Simulation summary

| crystal | case | functional | remark | result |
|---|---|---|---|---|
| one Si atom on free-standing monolayer h-BN with a 21.8° tilt grain boundary of pentagons and heptagons containing B–B bonds | the relaxed defect's two sides differ, and one is called the upper, at the transition state for passing through | r2SCAN+rVV10 | bonds of the sheet break open; the gap may be that of the cell's other boundary | calculated HOMO–LUMO gap at the Γ point in a periodic sheet of 96 atoms 2.51 eV |
| isolated F atom on suspended monolayer h-BN with one N monovacancy | the relaxed defect's two sides differ, and one is called the upper, at the transition state for passing through | r2SCAN+rVV10 | - | calculated HOMO–LUMO gap at the Γ point in a periodic sheet of 71 atoms 2.53 eV |
| isolated CO molecule on free-standing 1L h-BN with an 16-atom pyrene-type pore whose 10 rim atoms are each bonded to one H | the relaxed defect's two sides differ, and one is called the upper, at the transition state for passing through | HSE06-D3(BJ) on r2SCAN+rVV10 geometries | - | calculated HOMO–LUMO gap at the Γ point in a periodic sheet of 122 atoms 4.81 eV |